an extra Mo atom in amorphous HfAl2O5, charge +3, Fermi level at mid-gap, mean over cells' lowest sites
functional: r²SCAN
remark: not checked against measurements; a learned potential made the glass; the glass settled further in some cells
formation energy with μ_Mo = E(bulk Mo): 2.01 eV
E_sol (ref. free Mo atom): -3.61 eV

Mo2N in I41/amd, Ag on Mo's site, rich limits set by the pure elements or spontaneous vacancies, ignoring other compounds
functional: optB86b-vdW on r2SCAN geometries
remark: not checked against measurements; the host's order may not be its lowest; the perfect host can distort, which makes this less sure; may not be converged with the cell's size
E_sol(Ag), Mo-rich, μ_Ag = E_bulk(Ag): 1.22 eV
E_sol(Ag), N-rich, μ_Ag = E_bulk(Ag): 0.97 eV

low-density SiO2 glass, one H2O molecule, most stable location in one simulation box, center-to-nearest-atom distance in undisturbed glass: 2.69 Å, shortest contact: H···O 2.11 Å
functional: PBE0-D3(BJ) on r2SCAN+rVV10 geometries
remark: not checked against measurements; the glass is a bond-switching model
solution energy E_sol (gas-phase reference, negative = bound): -0.35 eV

V2N in P-31m, substitutional aluminum on the nitrogen site, lowest-energy inequivalent site, rich limits bounded by the elemental phases or spontaneous vacancy formation, competing compounds not considered
functional: optB86b-vdW on r2SCAN geometries
remark: not checked against measurements
E_sol(Al), V-rich, μ_Al = E_bulk(Al): 3.93 eV
E_sol(Al), N-rich, μ_Al = E_bulk(Al): 7.22 eV

RuAl in Pm-3m, substitutional platinum on the aluminum site
functional: r²SCAN
remark: not checked against measurements
solution energy of Pt relative to bulk Pt and bulk Al: 1.91 eV

TaC in Fm-3m, lithium in an interstitial position
functional: PBEsol on r2SCAN geometries
remark: not checked against measurements
heat of solution of Li from bulk lithium: 4.45 eV

Ru_i in amorphous HfO2, charge q = -1, EF − E_VBM = Eg/2, mean of the per-cell minimum-energy sites
functional: PBEsol on r2SCAN geometries
remark: not checked against measurements; a learned potential made the glass; the glass settled further in some cells
formation energy with μ_Ru = E(bulk Ru): 4.39 eV
E_sol (ref. free Ru atom): -3.38 eV

V2AlC in P63/mmc, cobalt in an interstitial position
functional: PBEsol on r2SCAN geometries
remark: not checked against measurements
heat of solution of Co from bulk cobalt: 2.09 eV

non-crystalline TiO2, one He atom, most stable location in one simulation box, center-to-nearest-atom distance in undisturbed glass: 2.58 Å, shortest contact: He···O 2.62 Å
functional: r2SCAN+rVV10
remark: not checked against measurements; a learned potential made the glass
solution energy E_sol (gas-phase reference, negative = bound): 0.02 eV
ZPE correction to E_sol: 0.03 eV

CoAl in Pm-3m, C bound to the Al vacancy, 4 Co and 1 Al around C, counting the energy to form the vacancy, diamond as the C source, removed Al placed in a pure Al reservoir
functional: r2SCAN+rVV10 on rescaled r2SCAN geometries
remark: not checked against measurements; run without spin, though r2SCAN would give the crystal moments
energy of solution ΔE_sol (ZPE not included): 4.74 eV

hydrogenated amorphous silicon carbonitride (SiCN:H) with 39% H (modelled as Si36N22C28H54), one H2 molecule, at one cell's lowest site, centred 2.32 Å from the nearest atom of the undisturbed glass, closest contact H to H 2.29 Å
functional: r2SCAN+rVV10
remark: not checked against measurements; the glass is a bond-switching model
solution energy E_sol (gas-phase reference, negative = bound): -0.10 eV
ZPE correction to E_sol: 0.07 eV

a-SiBCN (8 at.% H, Si28B24N54C8H10 supercell), one triplet O2 molecule, most stable location in one simulation box, center-to-nearest-atom distance in undisturbed glass: 2.52 Å, shortest contact: O···H 2.30 Å
functional: r2SCAN+rVV10
remark: not checked against measurements; the glass is a bond-switching model; the search can miss sites where the gas takes an electron or reacts
solution energy E_sol (gas-phase reference, negative = bound): -0.31 eV
ZPE correction to E_sol: 0.02 eV